| compound | symmetry | system | theory | result |
|---|---|---|---|---|
| BiMg30O32 | P4/mmm | - | r2SCAN | mass per unit volume 3.95 g/cm3; energy relative to the most stable decomposition products 53 meV per atom; cohesive energy (E_coh) 5.12 eV atom⁻¹ |
| Cs3BaZrSbTe3 | P2_1/c | - | r2SCAN | volume per atom 51 Å^3/atom |
| Ca4ZrN3 | P2_1/m | wavelength: 633, thickness: 10 | r²SCAN, for the best-conducting or the mean polarisation | energy of the first plasmon for the polarisation of highest conductivity or averaged over polarisations 1.70 eV |
| Ti6Os5Cd | P4/mmm | - | PBEsol | E_f -0.6 eV atom⁻¹ |
| HgZn4Si5As10 | P1 | - | r²SCANh | static relative permittivity 13 |
| NaSc3S4 | P6_3mc | - | r²SCAN+rVV10 | total magnetic moment per atom 0.0 μB/atom |
| ZrSBr | F-43m | - | r2SCAN | E_f -1.7 eV atom⁻¹ |
| Sn2SbAs3 | Imm2 | (001) slab | r²SCAN+rVV10 | surface energy γ 0.7 J m-2 |
| LaRu2B2 | Fddd | - | revTPSS | mass per unit volume 8.09 g/cm3; total density of states (TDOS) at E_F 0.43 per eV per atom |
| Sb2Te3 | C2/m | (201) surface | r²SCAN+rVV10 | surface energy γ 0.2 J m-2 |
| Cu2BeSnS4 | I-42m | - | HSE06 | calculated band gap E_g 1.2 eV |
| Be2Fe2GeSiO8 | R3 | - | r²SCAN+U | fully quasiharmonic direction-averaged coefficient of linear thermal expansion at 300 K (r²SCAN+U) 1.8 ppm/K; degree of cancellation of the positive thermal expansivity contribution by negative-γ phonon modes at T = 300 K (Hubbard-corrected r2SCAN) 44 %; thermoelastic relaxation strength Δ_TE (r2SCAN+U, T = 300 K) 0.52 parts per thousand |
| SrZnSb2 | Pnma | - | r²SCAN+rVV10 | E_f -0.7 eV atom⁻¹ |
| FeNiP6 | C2/m | - | r2SCAN | mass per unit volume 4.32 g/cm3; energy relative to the most stable decomposition products -19 meV per atom; cohesive energy (E_coh) 4.11 eV atom⁻¹; total density of states (TDOS) at E_F 0.04 per eV per atom |
| MgZnS2 | P-4m2 | temperature: 300, grain: 20 | r2SCAN | max. principal κ_L (300 K, BTE, r2SCAN) 18.83 W/(m·K); isotopically pure average lattice thermal conductivity at 300 K (r2SCAN, BTE) 18.51 W/(m·K); r2SCAN BTE 4ph share of heat-carrying phonon scattering at T = 300 K 9.2 %; κ-weighted median phonon MFP (r2SCAN, BTE, 300 K) 97.5 nm; κ_lat along the a axis at 300 K from the phonon Boltzmann equation in r2SCAN 18.83 W/(m·K); lattice thermal conductivity along the b axis at 300 K (BTE, r2SCAN) 18.83 W/(m·K) |
| MgBeS2 | I-42d | - | HSE06 | calculated band gap E_g 4.2 eV |